Computed values

Q: What does ωB97M-V//ωB97X-D3(BJ) give for the gas-phase dissociative electron attachment e⁻ + Me2SO → CH3S(O)CH2⁻ + H (parent molecule: dimethyl sulfoxide) (remark: not checked against measurements)?
A: The 0 K thermochemical limit for the reaction is 2.67 eV.

Q: What does DFT (r2SCAN) give for an O atom (bonded to 1 In and 2 Ga; 2.78 Å from the defect) at an O vacancy holding one H (charge -1; as H on metal; the missing O was bonded to 1 In, 2 Ga and 1 Zn; nearest metals Zn at 1.8 Å, In at 2.2 Å, Ga at 2.4 Å, Ga at 3.1 Å and Zn at 3.4 Å) in amorphous In-Ga-Zn oxide (In:Ga:Zn = 1:2:1) (remark: such values missed their lab check; a learned potential made the glass; it may ionize in a larger cell; metals trap two of the electrons, and in HSE06 such forms are almost never as stable as charge +1)?
A: The electric quadrupole coupling constant C_Q of the O-17 nucleus is 5.49 MHz and the quadrupolar asymmetry parameter ηQ is 0.45.

Task: estimate the LAK on r2SCAN geometries result for an O atom (bonded to 2 In and 1 Ga at 1.88 to 2.21 Å) in a-In–Ga–Zn–O with cation ratio In:Ga:Zn = 5:1:3 (pristine, quenched model 2) (remark: such values missed their lab check; a learned potential made the glass).
Answer: electric quadrupole coupling constant C_Q of the O-17 nucleus 3.86 MHz

Q: What does LAK on r2SCAN geometries give for an O atom (bonded to 1 In and 2 Ga; to 2 In and 2 Ga without the defect; 2.87 Å from the defect) at an O vacancy holding one H (charge +1; as H on metal; the missing O was bonded to 1 In, 1 Ga and 2 Zn; nearest metals Zn at 2.0 Å, Zn at 2.0 Å, Ga at 2.2 Å, In at 2.9 Å and Zn at 3.1 Å) in amorphous In-Ga-Zn oxide (In:Ga:Zn = 2:1:2) (remark: such values missed their lab check; a learned potential made the glass; includes a lasting rearrangement of the glass)?
A: The electric quadrupole coupling constant C_Q of the O-17 nucleus is 4.42 MHz.

Task: estimate the rev-vdW-DF2//r2SCAN+rVV10 result for the etch step (*Ge)2(*GeH)SiH + HF(g) → (*Ge)(*GeH)SiHF + *GeH (HF breaking the Si-Ge back bond) on (2×1) Si0.5Ge0.5(100) with one hydrogen atom chemisorbed on each atom of the surface dimers (fourfold-coordinated Si, initially 1.49 Å from H and 2.38/2.39/2.45 Å from its Ge neighbors, 2.39 Å bond dissociates, 1.22 nm² simulation cell) (remark: not checked against measurements; one random arrangement of the alloy).
Answer: adsorption energy E_ads before reaction (negative = exothermic) -0.21 eV and reaction energy ΔEr (product relative to isolated reactants) -0.41 eV

Q: What does DD-r2SCAN give for a single vacancy in diamond (carbon) (spin magnetic moments of 0 and 1 μB in charge states +2 and +1, respectively)?
A: The configuration coordinate displacement ΔQ for the +2/+1 transition is 0.32 amu^½ Å and the ΔR_max between charge states +2 and +1 is 0.03 angstrom.

Q: What does r2SCAN+rVV10//rev-vdW-DF2 give for the reaction Ti(CH3)(Cp)* → Ti(Cp)* + CH3* on N/Ti-terminated TiN(100) (remark: the same calculation in rev-vdW-DF2 missed its lab check; the saddle has no imaginary mode on a rigid slab)?
A: The activation energy (Ea) relative to the adsorbed reactant state is 1.25 eV.

Task: estimate the LAK result for Hg2Ca3 (P4/mbm, #127) (r2SCAN-optimized geometry).
Answer: ballistic-limit conductance per cross-sectional area, current crossing the (001) plane 0.445 ×10¹⁵ S/m², ballistic-limit conductance per cross-sectional area, current crossing the (100) plane 0.413 ×10¹⁵ S/m², ballistic-limit conductance per cross-sectional area, current crossing the (110) plane 0.428 ×10¹⁵ S/m², ballistic-limit conductance per cross-sectional area, current crossing the (101) plane 0.468 ×10¹⁵ S/m² and ballistic-limit conductance per cross-sectional area, current crossing the (111) plane 0.476 ×10¹⁵ S/m²

Q: What does r2SCAN-D4//ωB97X-D3(BJ) give for the gas-phase dissociative ionization e⁻ + Ni(OAc) → Ni + OAc⁺ (rearranged) + 2 e⁻ (remark: not checked against measurements; an electronic state is unsure)?
A: The 0 K thermochemical limit for the reaction is 11.72 eV.

Task: estimate the CCSD(T) with measured sublimation enthalpies and rev-vdW-DF2's formation energy of the solid result for the reaction 3 Rh(CH2CHCH2)3(g) + 8 SiH3Cl(g) → Rh3Si4(s) + 9 CH3CHCH2(g) + 4 SiCl2(g) + 15/2 H2(g).
Answer: reaction enthalpy at 298 K -5.99 eV

Task: estimate the RPBE result for interstitial carbon at the commensurate interface between Al3Sc(111) and the titanium-terminated TiN(111) surface (interfacial solute density of one atom per 0.87 nm², 1:4 surface cells in coincidence at 0°, TiN side strained by -3.4% and -3.4%) (remark: not checked against measurements; an idealized interface, with no sites tried inside the TiN).
Answer: segregation energy of the most favorable segregation site, with respect to an interstitial site in bulk Al3Sc (negative for binding) -0.62 eV

Q: What does DFT (r2SCAN) give for a defect pair of C at the O position and an O vacancy in bixbyite indium sesquioxide (Ia-3, #206) (defect charge of 0)?
A: The average partial charge from Bader analysis of 2 oxygen atoms 3.1 Å away from the defect center is -1.29 e, the Bader charge on a single O atom at 3.2 Å from the defect centre is -1.30 e, the average partial charge from Bader analysis of 2 indium atoms 3.3 Å away from the defect center is 1.85 e, the Bader charge on a single O atom at 3.3 Å from the defect centre is -1.29 e, the Bader charge on a single O atom at 3.9 Å from the defect centre is -1.27 e and the Bader charge on a single O atom at 4.3 Å from the defect centre is -1.28 e.

Q: What does ωB97M-V without VV10//ωB97X-D3(BJ) give for gaseous AlMe3(CO) (name: carbonyltrimethylaluminium)?
A: The dipole moment is 1.81 D.

Task: estimate the HISS result for an O vacancy with added N near the interface of amorphous HfO2 on amorphous InGa3Zn2O8 (2.0 Å into the amorphous HfO2 from interface 1) (remark: one site in one model; includes a wider rearrangement of the stack; the same calculation in HSE06 missed its lab check).
Answer: +4/-1 trap level above the valence band edge of amorphous InGa3Zn2O8 3.35 eV

Task: estimate the transition-state theory on ωB97M-V//r2SCAN+rVV10 result for the reaction [C6H5N]H* + HfCp2Me2 → [C6H5N]Hf(C5H5)2Me* + CH4 (HfCp2Me2 = bis(cyclopentadienyl)dimethylhafnium) at a full inhibitor layer of aniline (bound by aniline + OH* → C6H6N* + H2O; 4.2 per nm²), less one molecule per cell, on amorphous HfO2 with 6.7 OH/nm² (lateral cell area 1.19 nm², under 10 Pa of gas) (remark: not checked against measurements; one patch of a glass that a learned potential made; with estimated vibrations).
Answer: common logarithm of the net per-site reaction rate in s⁻¹ at 150 °C, competition from other reactions ignored -12.6, common logarithm of the net per-site reaction rate in s⁻¹ at 250 °C, competition from other reactions ignored -10.8 and common logarithm of the net per-site reaction rate in s⁻¹ at 350 °C, competition from other reactions ignored -9.5

Q: What does ωB97M-V//ωB97X-D3(BJ) give for the gas-phase fragmentation [WH2F4]⁺ (rearranged structure) → [WH2F3]⁺ + F (remark: not checked against measurements)?
A: The dissociation energy at 0 K is 4.70 eV.

Q: What does scalar-relativistic Hartree-Fock give for an isolated pair of neutral Ga and Ba atoms (lowest electronic state found, head-on collision, by centre-of-mass energy) (remark: not checked against measurements)?
A: The distance of closest approach r0 at E = 1000 eV is 0.661 angstrom and the distance of closest approach r0 at E = 3000 eV is 0.4678 angstrom.

Task: estimate the r2SCAN+rVV10 result for HCl adsorbed at the bare (110) facet of RuAl (molecular adsorbate, areal density 1.00 nm⁻²) (remark: this method missed its lab check; at best metastable, as a reacted form is lower in r2SCAN+rVV10).
Answer: adsorption energy (negative if bound) -0.49 eV

Task: estimate the r2SCAN+rVV10 result for tetragonal (P42/nmc) ZrO2 with Ge on 6.25% of the cation sites (clamped to the polar phase's (111) plane at -3% biaxial strain, in its own lowest orientation, one quasi-random Zr30Ge2O64 cell) (remark: the tetragonal cell is distorted, and is tetragonal only on average).
Answer: calculated density 6.061 g/cm³ and effective polar-mode frequency 278 cm⁻¹

Task: estimate the HSE06-D3(BJ)//r2SCAN+rVV10 result for the reaction N-HfCl(NH2)2* + NH3 → N-Hf(NH2)3* + HCl (co-reactant's ligand exchange; following N-H* + HfCl4 → N-HfCl3* + HCl and then N-HfCl3* + NH3 → N-HfCl2(NH2)* + HCl and then N-HfCl2(NH2)* + NH3 → N-HfCl(NH2)2* + HCl; the grafted Hf is bonded to one N and three NH2 of the surface) on β-Si3N4(0001) terminated with 6.0 NH2 and 6.0 NH groups per nm² (slab model with a 1.50 nm² lateral cell) (remark: not checked against measurements).
Answer: E_ads before reaction (negative = bound) -0.49 eV, E_rxn (separated products vs. separated reactants) 1.63 eV, reaction energy from separated reactants to adsorbed products, before desorption -0.21 eV and ΔE_des of the gaseous product 1.84 eV

Q: What does LAK + Landauer transport give for chlorine at the Σ5 [001](210) symmetrical tilt grain boundary in fcc copper (replacing Cu, 7.0 solute atoms per nm²) (remark: the same calculation in r2SCAN missed its lab check on pure metals' clean boundaries; the solute changed the boundary's structure; the solute may have parted the grains; may not be converged)?
A: The added area-specific resistance vs. the undoped boundary is 5.75 fΩ m², the resistance-area product is 5.89 fΩ m², the mean electron reflection probability is 87.2 % and the Landauer G/A is 0.1480 ×10¹⁵ S/m².

Q: What does r2SCAN+rVV10 give for polar orthorhombic (Pca21) HfO2 with Sc on 12.5% of the cation sites and F on 6.25% of the anion sites (stress-free, one quasi-random Hf28Sc4O60F4 cell) (remark: not checked against measurements)?
A: The unit-cell edge length a is 5.227 angstrom, the b lattice parameter is 5.018 angstrom and the c lattice parameter is 5.056 angstrom.

Task: estimate the harmonic transition-state theory on RPBE//rev-vdW-DF2 result for the reaction Ru(PhEt)(chd)* + O* → Ru(chd)* + cyclo[C(CH2CH3)CH(O)CHCHCHCH]* on Ru(10-15) (PhEt: ethylbenzene, chd: 1,3-cyclohexadiene) (remark: a bond is so stretched that an adsorbate may be little more than its pieces; the saddle is only one stage's, and another may be higher; the barrier may be far too high, as the path may not begin at the reactant's lowest pose; the path may not begin at the reactant's pose; DFT didn't follow the whole path).
Answer: lg(kf/s⁻¹) at 200 °C, site-normalised, unit coverages -15.7, lg(kf/s⁻¹) at 300 °C, site-normalised, unit coverages -10.6 and lg(kf/s⁻¹) at 400 °C, site-normalised, unit coverages -7.1

Q: What does DFT (r2SCAN) give for an O atom (bonded to 2 In and 1 Ga; 2.57 Å from the defect) at an O vacancy (charge 0; the missing O was bonded to 3 In and 1 Zn; nearest metals In at 1.4 Å, In at 2.0 Å, In at 2.7 Å, Zn at 2.7 Å and Ga at 3.1 Å) in a-InGaZnO4 model prepared by cooling at 3 K/ps (remark: not checked against measurements; a learned potential made the glass; it may ionize in a larger cell; with the core hole its sign may differ)?
A: The initial-state contribution to the O 1s binding energy shift from the average over O atoms in the defect-free film is -0.13 eV and the O 1s BE shift (initial state only, same atom, defective minus pristine) is 0.33 eV.

Task: estimate the r2SCAN molecular dynamics result for the recoil ejection of O from the surface of α-cristobalite SiO2(101) with 4.9 Si-CH3 per nm² (individual trajectory of oxygen recoiling perpendicularly outward from 2.45 Å below the slab's highest atom, initial kinetic energy 11.92 eV, 2 O–Si bonds to the surface, 0 K, 1.63 nm² cell).
Answer: local moment μ_O (within atomic spheres, t = 4.61 fs) 0.00 μB, local moment μ_O (within atomic spheres, t = 9.96 fs) 0.00 μB, local moment μ_O (within atomic spheres, t = 15.84 fs) 0.40 μB, local moment μ_O (within atomic spheres, t = 26.27 fs) 1.15 μB, local moment μ_O (within atomic spheres, t = 39.77 fs) 1.31 μB and local moment μ_O (within atomic spheres, t = 56.27 fs) 1.40 μB

Task: estimate the PBE0-D3(BJ) result for gaseous BiMe2(OEt).
Answer: dipole moment 1.97 D, ε_HOMO -7.01 eV, theoretical HOMO-LUMO separation 6.38 eV, ZPE 370.1 kJ/mol, standard-state entropy at 298 K 432 J/(mol K) and harmonic frequency of the mode with the highest IR intensity 1140 cm⁻¹

Task: estimate the ωB97M-V//ωB97X-D3(BJ) result for gaseous IrOF3⁻ (quartet, anion of: trifluorooxoiridium) (remark: a ground state's spin is unsure).
Answer: electronic energy of the S = 1/2 state relative to the S = 3/2 state 0.01 eV

Q: What does RPBE on rescaled PBEsol geometries give for an isolated [10-10] nanowire with a diameter of 0.56 nm, made of cobalt metal (P63/mmc, #194) (10-atom repeat unit) (remark: not checked against measurements)?
A: The energy per atom relative to the bulk crystal at 0 K is 1.129 eV per atom and the excess energy per unit nominal surface area at 0 K is 2.32 J m-2.

Q: What does DFT (PBEsol) give for the band of the Ge-H stretch of GeH bonded to three Ge (3 modes per cell) at the reacting site after the step Ge-H* + Hf(NMe2)4 → Ge-Hf(NMe2)3* + HNMe2 on Ge(100)-(2×1), with one H on each dimer atom (1.3 nm² cell) (remark: the product may have lower forms)?
A: The harmonic band position averaged over modes with intensities as weights is 1963 cm⁻¹.

Q: What does DFT (r2SCAN) give for an O vacancy near the interface of amorphous ZrO2 on amorphous SiO2 (0.3 Å into the amorphous ZrO2 from interface 1, total charge 0, reaction: the O vacancy + H2 → 2 H on its cations) (remark: one path at one site in one model; the H2 is bound to the site; may include a change elsewhere in the stack; not checked against measurements)?
A: The reverse barrier is 1.28 eV.

Task: estimate the RPBE//rev-vdW-DF2 result for WO2Cl2(g) + 5 SiH4(g) → WSi2(s) + SiCl2(g) + 2 SiO(g) + 10 H2(g) (remark: this method missed its lab check, putting depositions too far uphill).
Answer: reaction energy (electronic) 2.70 eV, thermodynamic driving force as ΔG of reaction at 200 °C, each gas at 1 bar -1.56 eV, thermodynamic driving force as ΔG of reaction at 300 °C, each gas at 1 bar -2.36 eV and thermodynamic driving force as ΔG of reaction at 400 °C, each gas at 1 bar -3.18 eV

Task: estimate the DFT (PBEsol) result for wurtzite ZnO:Sc with 4.17% cation-site substitution and 2.08% of cation sites vacant for charge compensation (unstressed single-domain crystal, disorder represented by a single Zn45Sc2O48 quasirandom cell) (remark: the same calculation in r2SCAN+rVV10 missed its lab check; functionals disagree widely).
Answer: piezoelectric charge coefficient (d33) 21.8 pm/V and film piezoelectric modulus d33,f under substrate clamping, along c 11.17 pm/V